Relaxed structures from a DFT study of interstitial Be at the threading edge (a-type) dislocation in AlN (P63mc)

They can include metastable forms and reference structures, such as a clean host or a free molecule. Learned potentials proposed many of the starting structures, and made any amorphous part.

The defect in the dipole's cell (Al340BeN340, charge +2), relaxed in r2SCAN:
681
Lattice="26.4386 0 -0.0002 1.6211 26.9622 -0.0001 0 0 9.9566" pbc="T T T"
Al 20.719 13.575 0
Al 22.218 16.166 0.009
Al 19.344 16.445 0.012
Al 16.421 16.684 0.01
Al 18.062 19.337 0.044
Al 15.076 19.521 0.012
Al 16.871 22.142 0.016
Al 13.71 22.271 0.002
Al 22.173 24.443 0.001
Al 18.736 24.685 0.008
Al 15.441 24.851 0.001
Al 19.98 22.033 0.075
N 6.214 8.742 1.849
N 8.989 9.052 1.815
N 25.092 16.401 1.846
N 23.603 19.039 1.845
N 22.18 0.136 1.902
N 18.911 0.17 1.909
N 25.486 0.25 1.894
N 2.374 0.424 1.892
N 15.587 0.358 1.906
N 5.692 0.593 1.895
N 12.268 0.56 1.904
N 8.98 0.66 1.9
N 20.563 2.807 1.896
N 23.797 2.819 1.894
N 0.634 2.927 1.892
N 17.319 2.889 1.901
N 3.952 3.098 1.893
N 14.016 3.069 1.901
N 7.312 3.301 1.898
N 10.662 3.291 1.901
N 19.006 5.508 1.893
N 22.183 5.469 1.889
N 25.371 5.511 1.888
N 2.159 5.638 1.892
N 15.801 5.628 1.899
N 12.518 5.848 1.904
N 5.457 5.856 1.9
N 8.99 6.239 1.929
N 20.661 8.18 1.883
N 23.724 8.174 1.88
N 17.62 8.278 1.885
N 26.777 8.266 1.877
N 3.339 8.453 1.872
N 14.633 8.46 1.881
N 11.761 8.741 1.854
N 22.197 10.875 1.875
N 25.181 10.93 1.869
N 19.219 10.951 1.881
N 1.689 11.111 1.868
N 16.281 11.137 1.882
N 4.594 11.361 1.863
N 13.38 11.372 1.873
N 7.491 11.61 1.85
N 10.486 11.612 1.854
N 20.729 13.611 1.878
N 23.676 13.587 1.864
N 17.817 13.815 1.887
N 26.597 13.769 1.862
N 3.065 14.013 1.864
N 14.908 14.038 1.885
N 5.993 14.225 1.862
N 11.982 14.235 1.872
N 8.988 14.3 1.864
N 22.211 16.243 1.869
N 19.339 16.472 1.896
N 1.54 16.672 1.862
N 16.435 16.713 1.9
N 4.482 16.868 1.865
N 13.491 16.889 1.886
N 7.478 16.973 1.869
N 10.495 16.979 1.875
N 20.893 19.108 1.889
N 26.394 19.322 1.85
N 18.041 19.366 1.925
N 2.899 19.507 1.863
N 15.073 19.539 1.9
N 5.921 19.624 1.872
N 12.044 19.642 1.888
N 8.983 19.671 1.879
N 24.297 21.802 1.874
N 16.889 22.124 1.917
N 27.492 22.073 1.859
N 4.218 22.215 1.877
N 7.39 22.307 1.884
N 10.554 22.325 1.892
N 13.716 22.262 1.903
N 22.159 24.376 1.926
N 25.539 24.53 1.895
N 18.771 24.608 1.92
N 2.437 24.729 1.887
N 15.457 24.819 1.912
N 5.72 24.882 1.889
N 12.201 24.946 1.901
N 8.968 24.966 1.894
N 20.133 21.892 1.957
Al 25.096 18.152 2.448
Al 26.045 21.088 2.437
Al 18.93 2 2.478
Al 22.182 1.96 2.475
Al 25.459 2.053 2.472
Al 2.329 2.217 2.472
Al 15.63 2.17 2.479
Al 5.661 2.396 2.473
Al 12.301 2.372 2.478
Al 8.982 2.477 2.475
Al 20.586 4.614 2.477
Al 23.786 4.622 2.474
Al 0.574 4.722 2.474
Al 17.378 4.697 2.478
Al 3.848 4.886 2.476
Al 14.117 4.867 2.48
Al 7.21 5.093 2.496
Al 10.764 5.086 2.498
Al 19.107 7.306 2.481
Al 22.191 7.266 2.478
Al 25.282 7.307 2.476
Al 1.911 7.428 2.477
Al 16.054 7.425 2.483
Al 4.909 7.62 2.478
Al 13.065 7.616 2.483
Al 7.731 7.926 2.487
Al 10.242 7.922 2.487
Al 20.687 9.966 2.481
Al 23.707 9.96 2.475
Al 17.692 10.071 2.483
Al 26.711 10.057 2.472
Al 3.227 10.248 2.47
Al 14.747 10.259 2.479
Al 6.126 10.514 2.467
Al 11.849 10.515 2.472
Al 8.988 10.749 2.467
Al 22.2 12.644 2.479
Al 19.218 12.728 2.486
Al 25.189 12.704 2.469
Al 1.686 12.9 2.466
Al 16.29 12.928 2.484
Al 4.594 13.145 2.466
Al 13.38 13.156 2.479
Al 7.507 13.358 2.47
Al 10.467 13.36 2.475
Al 23.702 15.338 2.47
Al 20.717 15.363 2.492
Al 26.617 15.544 2.46
Al 17.807 15.593 2.491
Al 3.075 15.8 2.463
Al 14.9 15.824 2.489
Al 6.007 15.995 2.469
Al 11.964 16.005 2.481
Al 8.986 16.067 2.474
Al 22.244 17.966 2.473
Al 19.373 18.228 2.499
Al 1.495 18.459 2.459
Al 16.482 18.496 2.507
Al 4.446 18.649 2.465
Al 13.518 18.669 2.488
Al 7.463 18.75 2.47
Al 10.5 18.757 2.478
Be 23.67 20.487 2.546
Al 18.35 21.123 2.502
Al 2.691 21.281 2.456
Al 15.234 21.318 2.49
Al 5.832 21.405 2.465
Al 12.106 21.425 2.481
Al 8.973 21.454 2.473
Al 23.937 23.6 2.462
Al 20.398 23.732 2.501
Al 27.28 23.847 2.459
Al 17.04 23.919 2.494
Al 4.122 23.999 2.464
Al 7.361 24.097 2.47
Al 10.573 24.117 2.477
Al 13.786 24.055 2.484
Al 22.17 26.253 2.479
Al 25.486 26.34 2.471
Al 18.825 26.437 2.478
Al 2.377 26.518 2.469
Al 15.5 26.626 2.482
Al 5.688 26.676 2.47
Al 8.966 26.767 2.473
Al 12.219 26.75 2.478
Al 21.354 20.7 2.652
N 22.743 20.674 4.011
N 7.701 7.833 4.338
N 10.274 7.829 4.34
N 6.13 10.487 4.347
N 8.989 10.719 4.324
N 7.515 13.339 4.345
N 10.461 13.342 4.35
N 23.702 15.32 4.344
N 26.614 15.539 4.346
N 22.172 17.893 4.332
N 25.018 18.161 4.32
N 1.452 18.449 4.349
N 18.926 2.015 4.39
N 22.179 1.972 4.386
N 25.456 2.074 4.382
N 2.327 2.242 4.382
N 15.629 2.192 4.39
N 5.665 2.421 4.388
N 12.301 2.392 4.393
N 8.984 2.497 4.391
N 20.587 4.623 4.38
N 23.784 4.634 4.378
N 0.569 4.738 4.377
N 17.382 4.708 4.384
N 3.842 4.906 4.381
N 14.123 4.884 4.387
N 7.226 5.124 4.391
N 10.753 5.115 4.392
N 19.113 7.304 4.373
N 22.191 7.267 4.371
N 25.276 7.308 4.367
N 1.896 7.421 4.363
N 16.069 7.414 4.371
N 4.877 7.595 4.357
N 13.098 7.589 4.363
N 20.684 9.96 4.368
N 23.707 9.956 4.363
N 26.715 10.046 4.359
N 17.686 10.057 4.371
N 3.231 10.231 4.357
N 14.743 10.239 4.368
N 11.847 10.488 4.353
N 22.195 12.638 4.363
N 19.202 12.713 4.371
N 25.197 12.693 4.353
N 1.697 12.886 4.354
N 16.276 12.91 4.374
N 4.607 13.126 4.353
N 13.369 13.137 4.366
N 20.691 15.34 4.37
N 17.788 15.576 4.381
N 3.078 15.786 4.352
N 14.893 15.811 4.379
N 6.012 15.984 4.353
N 11.959 15.993 4.366
N 8.986 16.057 4.357
N 19.361 18.218 4.387
N 16.502 18.493 4.399
N 4.429 18.644 4.358
N 7.458 18.748 4.364
N 13.527 18.663 4.382
N 10.503 18.754 4.371
N 18.434 21.129 4.409
N 25.856 21.07 4.365
N 2.631 21.284 4.371
N 15.265 21.32 4.401
N 5.814 21.412 4.372
N 12.119 21.43 4.386
N 8.973 21.461 4.377
N 23.88 23.647 4.383
N 20.382 23.703 4.41
N 27.247 23.849 4.377
N 17.06 23.92 4.413
N 4.109 24.014 4.377
N 7.36 24.112 4.38
N 10.578 24.129 4.386
N 13.798 24.065 4.396
N 22.152 26.261 4.399
N 25.477 26.359 4.388
N 2.369 26.538 4.381
N 18.823 26.463 4.392
N 15.505 26.642 4.397
N 5.687 26.699 4.383
N 8.969 26.786 4.386
N 12.223 26.767 4.391
Al 5.444 5.866 4.935
Al 12.526 5.859 4.939
Al 8.983 6.298 4.858
Al 6.219 8.706 4.95
Al 8.988 8.992 4.937
Al 23.499 18.99 4.908
Al 24.11 21.856 4.907
Al 18.906 0.223 4.971
Al 22.187 0.175 4.964
Al 25.494 0.286 4.961
Al 15.569 0.411 4.973
Al 2.378 0.455 4.96
Al 5.692 0.619 4.96
Al 12.257 0.592 4.968
Al 8.975 0.684 4.962
Al 20.566 2.836 4.964
Al 23.803 2.846 4.96
Al 17.315 2.923 4.965
Al 0.638 2.956 4.958
Al 3.952 3.127 4.957
Al 14.009 3.104 4.962
Al 7.311 3.33 4.952
Al 10.657 3.321 4.954
Al 19.01 5.521 4.962
Al 22.186 5.482 4.961
Al 25.37 5.525 4.957
Al 15.808 5.641 4.958
Al 2.152 5.652 4.952
Al 20.662 8.174 4.966
Al 23.725 8.171 4.962
Al 17.62 8.267 4.967
Al 26.777 8.26 4.959
Al 3.334 8.439 4.958
Al 14.636 8.442 4.966
Al 11.755 8.704 4.954
Al 19.208 10.927 4.972
Al 22.198 10.857 4.968
Al 25.192 10.912 4.961
Al 1.703 11.091 4.957
Al 16.266 11.11 4.971
Al 4.609 11.336 4.955
Al 13.363 11.344 4.965
Al 7.502 11.579 4.955
Al 10.472 11.58 4.958
Al 20.715 13.569 4.979
Al 23.69 13.555 4.965
Al 26.615 13.747 4.955
Al 17.792 13.774 4.98
Al 3.085 13.988 4.954
Al 14.884 14.008 4.973
Al 6.008 14.202 4.956
Al 11.962 14.209 4.966
Al 8.986 14.281 4.959
Al 22.212 16.159 4.973
Al 19.302 16.394 4.999
Al 25.095 16.381 4.956
Al 1.552 16.647 4.952
Al 16.408 16.68 4.989
Al 4.491 16.849 4.957
Al 13.471 16.866 4.978
Al 7.479 16.959 4.961
Al 10.486 16.964 4.967
Al 18.032 19.336 5.027
Al 26.341 19.289 4.951
Al 2.875 19.49 4.957
Al 15.062 19.521 4.995
Al 5.912 19.617 4.961
Al 12.036 19.634 4.976
Al 8.976 19.667 4.966
Al 16.849 22.141 5.012
Al 27.421 22.066 4.962
Al 4.199 22.223 4.96
Al 7.383 22.317 4.963
Al 10.548 22.334 4.97
Al 13.704 22.272 4.983
Al 22.163 24.451 4.982
Al 25.54 24.566 4.963
Al 18.723 24.709 4.998
Al 2.434 24.751 4.959
Al 5.719 24.903 4.961
Al 15.437 24.854 4.984
Al 8.965 24.985 4.964
Al 12.192 24.967 4.971
Al 20.867 18.777 5.175
Al 19.829 22.116 5.175
N 6.214 8.742 6.828
N 11.761 8.742 6.832
N 8.988 9.052 6.793
N 25.182 10.928 6.847
N 1.689 11.112 6.846
N 4.593 11.362 6.841
N 7.49 11.61 6.829
N 10.486 11.613 6.832
N 23.678 13.58 6.84
N 26.595 13.771 6.841
N 3.064 14.015 6.843
N 5.992 14.226 6.84
N 8.988 14.301 6.842
N 22.208 16.209 6.831
N 25.081 16.406 6.833
N 1.535 16.674 6.839
N 4.479 16.869 6.843
N 7.476 16.973 6.847
N 23.547 19.012 6.775
N 26.358 19.316 6.826
N 2.88 19.503 6.841
N 24.023 21.78 6.828
N 22.174 0.138 6.88
N 18.905 0.183 6.888
N 25.479 0.242 6.874
N 2.37 0.418 6.87
N 15.584 0.367 6.885
N 5.69 0.59 6.874
N 12.268 0.56 6.883
N 8.979 0.66 6.879
N 20.563 2.81 6.875
N 23.796 2.818 6.872
N 0.632 2.924 6.871
N 17.317 2.893 6.879
N 3.951 3.096 6.872
N 14.014 3.072 6.879
N 7.312 3.3 6.877
N 10.662 3.291 6.879
N 19.006 5.509 6.872
N 22.184 5.47 6.868
N 25.371 5.511 6.867
N 2.159 5.636 6.87
N 15.8 5.63 6.877
N 12.517 5.849 6.883
N 5.457 5.855 6.879
N 8.99 6.239 6.907
N 20.661 8.18 6.862
N 23.724 8.174 6.858
N 17.619 8.279 6.864
N 26.777 8.265 6.855
N 3.338 8.453 6.851
N 14.633 8.462 6.859
N 22.196 10.874 6.853
N 19.218 10.951 6.859
N 16.282 11.141 6.862
N 13.38 11.373 6.851
N 20.726 13.606 6.856
N 17.821 13.826 6.869
N 14.909 14.04 6.862
N 11.982 14.235 6.85
N 19.352 16.504 6.882
N 16.438 16.716 6.877
N 13.492 16.889 6.865
N 10.495 16.979 6.854
N 20.968 19.147 6.933
N 18.06 19.375 6.902
N 15.08 19.537 6.882
N 5.914 19.622 6.85
N 12.046 19.641 6.867
N 8.981 19.67 6.858
N 20.051 21.948 6.935
N 27.399 22.043 6.859
N 16.899 22.113 6.907
N 4.193 22.208 6.859
N 7.383 22.305 6.863
N 10.554 22.324 6.871
N 13.72 22.259 6.883
N 22.135 24.403 6.903
N 25.506 24.506 6.879
N 18.76 24.639 6.903
N 2.42 24.714 6.867
N 15.457 24.819 6.89
N 5.714 24.877 6.868
N 12.201 24.944 6.88
N 8.966 24.964 6.872
Al 3.227 10.248 7.448
Al 6.126 10.515 7.445
Al 8.988 10.749 7.445
Al 25.19 12.701 7.448
Al 1.685 12.902 7.444
Al 4.593 13.146 7.444
Al 7.507 13.358 7.449
Al 26.611 15.551 7.439
Al 3.071 15.803 7.442
Al 6.005 15.997 7.447
Al 25.048 18.175 7.418
Al 1.469 18.463 7.436
Al 4.434 18.651 7.442
Al 7.459 18.751 7.448
Al 22.648 20.531 7.449
Al 25.868 21.052 7.408
Al 2.646 21.274 7.431
Al 5.819 21.403 7.442
Al 23.865 23.598 7.442
Al 27.252 23.828 7.44
Al 4.112 23.994 7.443
Al 7.358 24.095 7.448
Al 25.474 26.328 7.449
Al 2.369 26.508 7.447
Al 5.685 26.672 7.448
Al 18.928 2.006 7.457
Al 22.181 1.96 7.453
Al 25.456 2.048 7.451
Al 2.326 2.213 7.45
Al 15.628 2.175 7.458
Al 5.66 2.395 7.452
Al 12.301 2.372 7.457
Al 8.982 2.477 7.454
Al 20.587 4.615 7.455
Al 23.786 4.622 7.452
Al 0.573 4.72 7.452
Al 17.377 4.699 7.457
Al 3.847 4.884 7.454
Al 14.116 4.869 7.459
Al 7.209 5.093 7.475
Al 10.763 5.087 7.476
Al 19.107 7.307 7.459
Al 22.192 7.266 7.456
Al 25.282 7.306 7.454
Al 1.911 7.427 7.455
Al 16.053 7.426 7.462
Al 4.909 7.619 7.457
Al 13.065 7.617 7.462
Al 7.731 7.926 7.465
Al 10.242 7.922 7.465
Al 20.686 9.966 7.459
Al 23.707 9.96 7.454
Al 17.691 10.071 7.462
Al 26.712 10.056 7.45
Al 14.747 10.261 7.458
Al 11.849 10.516 7.45
Al 22.199 12.643 7.457
Al 19.217 12.727 7.466
Al 16.293 12.935 7.463
Al 13.382 13.157 7.457
Al 10.467 13.361 7.453
Al 23.702 15.326 7.452
Al 20.713 15.357 7.474
Al 17.817 15.612 7.477
Al 14.904 15.827 7.467
Al 11.965 16.005 7.459
Al 8.985 16.067 7.452
Al 22.242 17.907 7.477
Al 19.42 18.291 7.523
Al 16.503 18.502 7.483
Al 13.523 18.669 7.467
Al 10.5 18.757 7.456
Al 18.438 21.138 7.492
Al 15.248 21.317 7.472
Al 12.108 21.425 7.46
Al 8.97 21.454 7.451
Al 20.39 23.69 7.481
Al 17.047 23.915 7.469
Al 10.572 24.116 7.455
Al 13.788 24.054 7.463
Al 22.157 26.259 7.458
Al 18.823 26.446 7.464
Al 15.501 26.626 7.461
Al 12.22 26.749 7.456
Al 8.965 26.765 7.451
N 22.191 7.267 9.349
N 25.276 7.307 9.345
N 1.896 7.421 9.341
N 16.07 7.415 9.35
N 4.877 7.595 9.335
N 13.099 7.59 9.341
N 7.701 7.833 9.316
N 10.275 7.83 9.318
N 20.684 9.961 9.347
N 23.707 9.955 9.341
N 26.716 10.045 9.337
N 17.687 10.059 9.349
N 3.232 10.23 9.335
N 14.745 10.242 9.347
N 6.131 10.486 9.325
N 11.848 10.488 9.331
N 8.989 10.72 9.302
N 22.196 12.637 9.341
N 25.199 12.69 9.332
N 1.698 12.884 9.332
N 4.608 13.126 9.331
N 13.373 13.139 9.344
N 7.516 13.339 9.323
N 10.463 13.342 9.328
N 20.703 15.345 9.35
N 23.704 15.313 9.327
N 26.62 15.535 9.324
N 3.081 15.786 9.331
N 6.014 15.983 9.332
N 11.963 15.993 9.344
N 8.988 16.057 9.336
N 22.231 17.872 9.334
N 25.038 18.158 9.296
N 1.462 18.449 9.326
N 4.433 18.644 9.335
N 7.461 18.748 9.342
N 10.506 18.754 9.349
N 25.841 21.062 9.33
N 2.632 21.281 9.342
N 5.815 21.411 9.349
N 18.927 2.013 9.37
N 22.18 1.971 9.365
N 25.455 2.071 9.359
N 2.326 2.241 9.359
N 15.63 2.19 9.37
N 5.665 2.421 9.366
N 12.301 2.392 9.372
N 8.985 2.497 9.369
N 20.587 4.622 9.359
N 23.784 4.633 9.356
N 0.568 4.737 9.355
N 17.382 4.707 9.362
N 3.842 4.906 9.359
N 14.124 4.883 9.366
N 7.226 5.124 9.369
N 10.753 5.115 9.371
N 19.113 7.304 9.351
N 19.205 12.716 9.35
N 16.284 12.919 9.352
N 17.817 15.602 9.363
N 14.903 15.814 9.358
N 19.442 18.276 9.393
N 16.526 18.495 9.378
N 13.536 18.663 9.361
N 22.589 20.596 9.374
N 18.46 21.136 9.429
N 15.274 21.32 9.383
N 12.122 21.429 9.365
N 8.974 21.46 9.355
N 23.869 23.605 9.377
N 20.397 23.707 9.415
N 27.246 23.849 9.353
N 17.062 23.922 9.389
N 4.108 24.014 9.354
N 7.36 24.112 9.358
N 10.579 24.129 9.364
N 13.8 24.064 9.375
N 22.156 26.257 9.382
N 25.473 26.35 9.363
N 2.368 26.537 9.358
N 18.826 26.455 9.38
N 15.506 26.641 9.375
N 5.687 26.698 9.36
N 8.969 26.785 9.364
N 12.224 26.766 9.369
Al 8.983 6.298 9.836
Al 18.908 0.218 9.949
Al 22.188 0.173 9.942
Al 25.493 0.282 9.937
Al 15.572 0.405 9.95
Al 2.377 0.455 9.937
Al 5.693 0.619 9.938
Al 12.258 0.591 9.946
Al 8.975 0.684 9.94
Al 20.566 2.834 9.942
Al 23.803 2.846 9.939
Al 17.316 2.921 9.943
Al 0.637 2.955 9.936
Al 3.952 3.127 9.934
Al 14.01 3.102 9.941
Al 7.311 3.33 9.93
Al 10.657 3.321 9.932
Al 19.01 5.521 9.94
Al 22.186 5.482 9.939
Al 25.37 5.525 9.935
Al 15.808 5.641 9.936
Al 2.151 5.651 9.93
Al 5.444 5.866 9.914
Al 12.527 5.859 9.917
Al 20.662 8.175 9.944
Al 23.725 8.171 9.94
Al 17.621 8.268 9.946
Al 26.777 8.259 9.937
Al 3.334 8.438 9.936
Al 14.637 8.444 9.944
Al 6.219 8.706 9.928
Al 11.755 8.704 9.932
Al 8.988 8.992 9.915
Al 22.198 10.857 9.946
Al 25.193 10.911 9.94
Al 1.703 11.091 9.935
Al 16.269 11.115 9.948
Al 4.609 11.336 9.933
Al 13.364 11.345 9.943
Al 7.503 11.579 9.933
Al 10.472 11.581 9.936
Al 23.691 13.553 9.944
Al 26.616 13.745 9.933
Al 3.086 13.988 9.932
Al 6.009 14.202 9.934
Al 11.964 14.21 9.945
Al 8.987 14.281 9.937
Al 25.1 16.379 9.922
Al 1.555 16.647 9.928
Al 4.493 16.85 9.934
Al 7.481 16.96 9.938
Al 10.489 16.964 9.945
Al 23.548 18.986 9.94
Al 26.353 19.294 9.917
Al 2.881 19.491 9.932
Al 5.915 19.618 9.938
Al 8.979 19.667 9.944
Al 24.109 21.799 9.936
Al 27.42 22.063 9.91
Al 4.199 22.223 9.933
Al 7.384 22.317 9.94
Al 10.55 22.333 9.947
Al 25.537 24.553 9.936
Al 2.435 24.751 9.936
Al 5.72 24.904 9.938
Al 8.966 24.985 9.942
Al 12.193 24.966 9.949
Al 19.21 10.93 9.951
Al 17.803 13.789 9.954
Al 14.888 14.01 9.952
Al 13.477 16.866 9.955
Al 21.013 19.055 9.954
Al 12.041 19.634 9.954
